Crystal  Theory  Remark  n-type Schottky barrier [eV]  p-type Schottky barrier [eV]
palladium monotelluride (10-10) [P6_3/mmc] contact to aluminum arsenide (110) [F-43m]  r2SCAN+rVV10 with HSE06 band edges  this method failed a lab check: a barrier's change between two metals on one substrate  1.15  0.826
titanium carbide/gallium phosphide (110) metal-semiconductor junction  r2SCAN with HSE06 band edges  this method failed a lab check: a barrier's change between two contacts on one III–V crystal; this method failed a lab check: a barrier's change between two nitrides or other such compounds on Si or Ge  0.918  1.32